DFT results

| Compound | Case | Theory | Remark | Result |
|---|---|---|---|---|
| scission of the Ge–O linkage in Ge(GeH3)3–OGeH3 (cluster representing the native oxide on Ge) by H3PO4 in water | 3 additional explicit water molecules, 1 M etchant, associative mechanism | LC-ωPBE-D3(BJ)/SMD//B3LYP-D4 | this method missed its lab check | free energy of activation ΔG_act (25 °C, max. rise from reactants or any prior minimum) 52.8 kJ/mol; log₁₀(k_TST/s⁻¹) per bond (25 °C, [etchant] = 1 M) 3.5 |
| Mo-O cleavage by aqueous acetic acid in a MoO2(OH)-OMoO2OH cluster representing MoO3 | alternative path (not the lowest found) with the incoming ligand adding to the metal first, 3 extra explicit waters, 1 M etchant | ωB97M-V/C-PCM//B3LYP-D4 | this method missed its lab check; the metal has fewer neighbors than in many solids, so may react far more easily than its film; the metal may hold too few waters; ωB97M-V's barriers on metals are below measured ones; forms with a further bridge, which can be much lower, were left out | free energy of activation ΔG_act (25 °C, max. rise from reactants or any prior minimum) 65.4 kJ/mol |
| Si-O bond breaking by H3PO4(aq) in SiO2 modeled as a SiF3-OSiH3 cluster | +1 explicit H2O, [etchant] = 1 M, associative route | ωB97M-V/C-PCM//B3LYP-D4 | this method missed its lab check | free energy of activation ΔG_act (25 °C, max. rise from reactants or any prior minimum) 54.9 kJ/mol; log₁₀(k_TST/s⁻¹) per bond (25 °C, [etchant] = 1 M) 3.2 |
| acidic Si–N hydrolysis (cluster: SiF3-N(CH3)2, model for: SiCN, etchant: aq. H3O⁺) | 3 additional explicit water molecules, 1 M etchant, associative pathway, not the lowest path found | r2SCAN-D4/SMD//B3LYP-D4 | this method missed its lab check; ωB97M-V's Si-N barriers are far below those from measured etch rates | free energy of activation ΔG_act (25 °C, max. rise from reactants or any prior minimum) 56.8 kJ/mol |
| aq. HO2⁻ oxidation of SiF3-SiH(SiH3)2 (Si-Si bond, Si cluster model) | 3 addl. explicit H2O, 1 M etchant, alt. path (not lowest found), stepwise oxidation | LC-ωPBE-D3(BJ)/SMD//B3LYP-D4 | this method missed its lab check; rough, as a constrained structure stands in for a saddle | free energy of activation ΔG_act (25 °C, max. rise from reactants or any prior minimum) 61.9 kJ/mol |
| Ge–Si oxidation reaction between HO2⁻ and the GeH(SiH3)F–SiH3 molecular cluster model of SiGe in aqueous solution | 3 more waters included explicitly, 1 mol dm⁻³ etchant, oxidation proceeds stepwise | PBE0-D3(BJ)/SMD//B3LYP-D4 | this method missed its lab check; ωB97M-V's barriers for Ge and SiGe are far above those from measured etch rates | effective activation Gibbs energy at 25 °C (maximum rise above the lowest preceding minimum, reactants and off-path minima included) 30.9 kJ/mol; log₁₀(k_TST/s⁻¹) per bond (25 °C, [etchant] = 1 M) 7.4 |
| the aqueous cleavage of the Y-O bond of Y(OH)2(H2O)-OSi(OH)3 (a cluster model of a silicate of Y) by HF | 3 further explicit waters, etchant at 1 mol/L, a path on which the metal first binds the new group | ωB97M-V/C-PCM//B3LYP-D4 | this method missed its lab check; the metal has fewer neighbors than in many solids, so may react far more easily than its film; the metal may hold too few waters; ωB97M-V's barriers on metals are below measured ones; forms with a further bridge, which can be much lower, were left out | free energy of activation ΔG_act (25 °C, max. rise from reactants or any prior minimum) 40.0 kJ/mol; log₁₀(k_TST/s⁻¹) per bond (25 °C, [etchant] = 1 M) 5.8 |
| Si-O bond breaking by H3PO4(aq) in SiO2 modeled as a Si(OH)2F-OSi(OH)3 cluster | 6 additional explicit water molecules, 1 M etchant, associative pathway, not the lowest path found | ωB97M-V/SMD//B3LYP-D4 | this method missed its lab check | free energy of activation ΔG_act (25 °C, max. rise from reactants or any prior minimum) 59.2 kJ/mol |
| the aqueous cleavage of the B-O bond of B(OH)2-OSi(OH)3 (a cluster model of borosilicate glass) by H3PO4 | 1 further explicit water, etchant at 1 mol/L, associative path | r2SCAN-D4/SMD//B3LYP-D4 | this method missed its lab check | free energy of activation ΔG_act (25 °C, max. rise from reactants or any prior minimum) 40.6 kJ/mol; log₁₀(k_TST/s⁻¹) per bond (25 °C, [etchant] = 1 M) 5.7 |
| aqueous Al-N scission with OH⁻ as the etching species (AlCl2(H2O)-NHAl(OH)2(H2O) cluster for AlN) | extra explicit H2O: 3, etchant: 1 mol/L, reaction type: hydrolysis | LC-ωPBE-D3(BJ)/SMD//B3LYP-D4 | this method missed its lab check; the metal has fewer neighbors than in many solids, so may react far more easily than its film; the metal may hold too few waters; ωB97M-V's barriers on metals are below measured ones; forms with a further bridge, which can be much lower, were left out | free energy of activation ΔG_act (25 °C, max. rise from reactants or any prior minimum) 39.8 kJ/mol; log₁₀(k_TST/s⁻¹) per bond (25 °C, [etchant] = 1 M) 5.8 |
| Al–O bond cleavage by H3PO4 in the aluminum silicate cluster model Al(OH)2(H2O)-OSi(OH)3 in aqueous solution | 3 added explicit waters, c(etchant) = 1 mol/L, via initial addition of the new group to the metal | r2SCAN-D4/SMD//B3LYP-D4 | this method missed its lab check; the metal has fewer neighbors than in many solids, so may react far more easily than its film; the metal may hold too few waters; ωB97M-V's barriers on metals are below measured ones; forms with a further bridge, which can be much lower, were left out | free energy of activation ΔG_act (25 °C, max. rise from reactants or any prior minimum) 44.3 kJ/mol; log₁₀(k_TST/s⁻¹) per bond (25 °C, [etchant] = 1 M) 5.0 |
| Ga-O bond breaking by H3PO4(aq) in Ga2O3 modeled as a GaF2(H2O)-OGa(OH)2(H2O) cluster | alternative path (not the lowest found) with the incoming ligand adding to the metal first, 3 extra explicit waters, 1 M etchant | PBE0-D3(BJ)/SMD//B3LYP-D4 | this method missed its lab check; the metal has fewer neighbors than in many solids, so may react far more easily than its film; the metal may hold too few waters; ωB97M-V's barriers on metals are below measured ones; forms with a further bridge, which can be much lower, were left out | free energy of activation ΔG_act (25 °C, max. rise from reactants or any prior minimum) 35.8 kJ/mol |